Computed values

formula, space group, system, functional, remark, result
ZnGaInO₄, "P2/m, no. 10", "F interstitial, with its cations ordered, in its lowest form at each charge", r2SCAN meta-GGA, the same atoms are lower as another defect; not checked against measurements, "relaxation volume of the defect with charge +1, electron chemical potential at the VBM 10.2 Å3; Ω_rel for q = +1 with E_F at the conduction-band minimum 13.4 Å3"
amorphous SiO₂ with 4.1 OH/nm², -, "reaction [C2H3O2]* + Mo(CO)6 → [C2H3O2]Mo(CO)5* + CO at a full inhibitor layer of acetic acid (bound by AcOH + OH* → C2H3O2* + H2O; 3.4 per nm²), less one molecule per cell,, 1.45 nm² cell, gas at 10 Pa", transition-state theory on rev-vdW-DF2//r2SCAN+rVV10, not checked against measurements; one patch of a glass that a learned potential made; the slab has a lower form; with estimated vibrations, log10 of the forward rate constant from the adsorbed state (s⁻¹) at 250 °C -0.1